| Compound | Space group | System | Functional | Remark | min. optical phonon freq. at Γ (imag. as negative) [1/cm] |
|---|---|---|---|---|---|
| iron thiochromite | C2/m, no. 12 | biaxially strained by -2.4% in the (001) plane, cell otherwise fixed | DFT-PBEsol | - | 178.2 |
| tetragonal CsMg4PAs2 | P4/mmm | +2% (100) biaxial strain, out-of-plane dimension fixed | MACE-MPA-0 (machine-learned potential) | - | 17.36 |
| D022 vanadium trialuminide | - | uniaxial strain ∥ [100]: -0.8% | DFT-PBEsol | - | 221.7 |
| AlFeO$_4$ | P2$_1$/c, no. 14 | - | DFT-PBEsol | not the ground state | 134.7 |
| IrLaCa | P3m1, no. 156 | lattice fixed to that of SrLaIr | DFT-PBEsol | - | 85.25 |
| scandium dioxide | C2/m, no. 12 | - | DFT-PBEsol | - | 194.0 |
| Ga$_2$PdHf | P4/mmm, no. 123 | - | rev-vdW-DF2 | - | 96.07 |
| ordered GaSe$_{0.5}$S$_{0.5}$ | P3m1, no. 156 | uniaxial strain ∥ [1-100]: +0.5% | HSE06+D3(BJ) | - | 24.37 |